DFT results

In3Pt2Ti2Y (Amm2) was studied in r2SCAN meta-GGA, where its lightness in the CIE L*a*b* color space equals 81, its CIELAB a* equals -2, its CIE b* equals 4 and its metric chroma C*_ab equals 4.
Within r2SCAN meta-GGA, Sr3Ag8Al3 (C2/m) is found to have a lightness in the CIE L*a*b* color space of 84, a CIELAB a* of 0.00, a CIE b* of 3 and a metric chroma C*_ab of 3.
Within r2SCAN meta-GGA, B11 AgTi (P4/nmm) is found to have a lightness in the CIE L*a*b* color space of 84, a CIELAB a* of -4, a CIE b* of 12 and a metric chroma C*_ab of 13.
Within r2SCAN meta-GGA, Co3Ni3Te8 (R-3m) is found to have a lightness in the CIE L*a*b* color space of 77, a CIELAB a* of 0.00, a CIE b* of 1 and a metric chroma C*_ab of 1.
InTi4SbN2 (P-6m2) was studied in r2SCAN meta-GGA, where its lightness in the CIE L*a*b* color space equals 78, its CIELAB a* equals -1, its CIE b* equals 2 and its metric chroma C*_ab equals 2.
Ba2MgAu2 (Ibam) was studied in r2SCAN meta-GGA, where its lightness in the CIE L*a*b* color space equals 83, its CIELAB a* equals -2, its CIE b* equals 9 and its metric chroma C*_ab equals 10.
Within r2SCAN meta-GGA, InRu2Sc8 (Imm2) is found to have a lightness in the CIE L*a*b* color space of 77, a CIELAB a* of 0.00, a CIE b* of 1 and a metric chroma C*_ab of 1.
IrMn2Sr3O9 (P-3m1) was studied in r2SCAN+U, where its lightness in the CIE L*a*b* color space equals 61, its CIELAB a* equals 9, its CIE b* equals 4 and its metric chroma C*_ab equals 10.